Calculated properties

TaMo<sub>10</sub> intermetallic [C2/m, no. 12]
functional: r2SCAN+SOC
volume: 15.8 Å³/atom

Sc<sub>5</sub>Ru<sub>4</sub>Pt intermetallic [P4/mmm, no. 123]
functional: DFT-r2SCAN
volume: 16.5 Å³/atom

TaAlCo2Cu2 [Imm2]
functional: EAM (force field)
volume: 13.3 Å³/atom

Mg<sub>4</sub>Nb<sub>4</sub>Fe<sub>3</sub>RuNi<sub>4</sub> [P-43m, no. 215]
functional: DFT-r2SCAN
volume: 13.9 Å³/atom

Fe<sub>5</sub>PtPd<sub>4</sub> intermetallic [P4/mmm, no. 123]
functional: EAM (force field)
volume: 13.2 Å³/atom

SiAsS [P-1, no. 2]
functional: PET-OMat-S+D3(BJ) (machine-learned potential)
volume: 22.8 Å³/atom

ordered TaPtSi<sub>0.25</sub>Ge<sub>0.75</sub> [Cm, no. 8]
functional: SOGGA
volume: 15.6 Å³/atom

yttrium cobalt telluride (Y<sub>3</sub>CoTe) [P2<sub>1</sub>/m, no. 11]
functional: DFT-PBEsol
volume: 24.8 Å³/atom